DFT results

Ba₂CuWO₆ (I4/mmm, no. 139) | r2SCAN meta-GGA | zz component of the Ba electric-field-gradient tensor in its principal axis system: 0.46 ×10²¹ V/m² | η_Q(Ba): 0.00 | Ba quadrupolar coupling constant C_Q (absolute value): 2.65 MHz | highest Ba NQR frequency: 1.32 MHz | zz component of the Cu electric-field-gradient tensor in its principal axis system: -15.8 ×10²¹ V/m² | η_Q(Cu): 0.00
BaLa₅Sb₆ (C2/m, no. 12) | r2SCAN+rVV10 | zz component of the Ba electric-field-gradient tensor in its principal axis system: 0.37 ×10²¹ V/m² | η_Q(Ba): 0.45 | Ba quadrupolar coupling constant C_Q (absolute value): 2.09 MHz | highest Ba NQR frequency: 1.08 MHz
PdCuSi (P4/nmm, no. 129) | r2SCAN meta-GGA | zz component of the Pd electric-field-gradient tensor in its principal axis system: -2.71 ×10²¹ V/m² | η_Q(Pd): 0.00 | Pd quadrupolar coupling constant C_Q (absolute value): 43.3 MHz | highest Pd NQR frequency: 13.0 MHz | zz component of the Cu electric-field-gradient tensor in its principal axis system: 1.23 ×10²¹ V/m² | η_Q(Cu): 0.00
Y₃NiB₇ (Cmcm, no. 63) | r2SCAN meta-GGA | zz component of the Ni electric-field-gradient tensor in its principal axis system: -2.25 ×10²¹ V/m² | η_Q(Ni): 0.49 | Ni quadrupolar coupling constant C_Q (absolute value): 8.81 MHz | highest Ni NQR frequency: 4.58 MHz
FrLiAt₂ (P4/nmm, no. 129) | r2SCAN+rVV10 | zz component of the Fr electric-field-gradient tensor in its principal axis system: 3.40 ×10²¹ V/m² | η_Q(Fr): 0.00 | zz component of the Li electric-field-gradient tensor in its principal axis system: -0.02 ×10²¹ V/m² | η_Q(Li): 0.00 | Li quadrupolar coupling constant C_Q (absolute value): 0.019 MHz | highest Li NQR frequency: 0.009 MHz
Na₃CaEu₂BiSb₂ (Amm2, no. 38) | r2SCAN+rVV10 | zz component of the Sb electric-field-gradient tensor in its principal axis system: -2.18 ×10²¹ V/m² | η_Q(Sb): 0.22 | Sb quadrupolar coupling constant C_Q (absolute value): 28.6 MHz | highest Sb NQR frequency: 8.50 MHz
Chevrel phase LiMo₆S₈ | r2SCAN meta-GGA | zz component of the Li electric-field-gradient tensor in its principal axis system: -0.24 ×10²¹ V/m² | η_Q(Li): 0.00 | Li quadrupolar coupling constant C_Q (absolute value): 0.237 MHz | highest Li NQR frequency: 0.118 MHz | zz component of the Mo electric-field-gradient tensor in its principal axis system: 2.69 ×10²¹ V/m² | η_Q(Mo): 0.73
ZrTiIn₂ (P4/mmm, no. 123) | r2SCAN meta-GGA | zz component of the Zr electric-field-gradient tensor in its principal axis system: 3.59 ×10²¹ V/m² | η_Q(Zr): 0.01 | Zr quadrupolar coupling constant C_Q (absolute value): 15.3 MHz | highest Zr NQR frequency: 4.58 MHz | zz component of the Ti electric-field-gradient tensor in its principal axis system: 2.32 ×10²¹ V/m² | η_Q(Ti): 0.16
HoCu2Ge2 (I4/mmm) | r2SCAN meta-GGA | zz component of the Cu electric-field-gradient tensor in its principal axis system: -0.85 ×10²¹ V/m² | η_Q(Cu): 0.00 | Cu quadrupolar coupling constant C_Q (absolute value): 4.54 MHz | highest Cu NQR frequency: 2.27 MHz | zz component of the Ge electric-field-gradient tensor in its principal axis system: 5.47 ×10²¹ V/m² | η_Q(Ge): 0.00
YZnInS₃ (Cmcm, no. 63) | r2SCAN meta-GGA | zz component of the Y electric-field-gradient tensor in its principal axis system: 4.28 ×10²¹ V/m² | η_Q(Y): 0.28 | zz component of the Zn electric-field-gradient tensor in its principal axis system: -3.88 ×10²¹ V/m² | η_Q(Zn): 0.09 | Zn quadrupolar coupling constant C_Q (absolute value): 11.4 MHz | highest Zn NQR frequency: 3.43 MHz
Mg₇InGa₅ (Imm2, no. 44) | r2SCAN meta-GGA | zz component of the In electric-field-gradient tensor in its principal axis system: -6.32 ×10²¹ V/m² | η_Q(In): 0.43 | In quadrupolar coupling constant C_Q (absolute value): 118 MHz | highest In NQR frequency: 19.4 MHz
CmAtO₅ (C2/c, no. 15) | r2SCAN meta-GGA | zz component of the At electric-field-gradient tensor in its principal axis system: 45.0 ×10²¹ V/m² | η_Q(At): 0.27